Calculated properties

MgAg2SnSe4 [I-42m] was studied in mBJ, where its directionally averaged hole effective mass (harmonic mean) equals 0.489 mₑ.
Within PET-OMAD-S+D3(BJ) (machine-learned potential), In2Ga2BAs5 [C2] is found to have an E_f of -0.01 eV/atom.